Computed values

Fe12NiPd3 [Pm-3m], lattice fixed to that of Fe12Co3Ni; HSE06; density of states within about 0.4 eV of the Fermi energy: 0.383 states/eV per atom; degree of spin polarisation around E_F: -37.72 %; maximum site-projected spin moment: 3.317 μ_B
Ru5Pt2Si2Ge2 [P3m1], pressurized to 10 GPa; r2SCAN; volumetric strain: -4.223 %
TaZr3Co4 [Pmmm]; PBEsol; magnetization M: 0.09 μB/atom
La2CCl2 [P-3m1], lattice fixed to that of Gd2CCl2; HISS; calculated energy band gap: 1.03 eV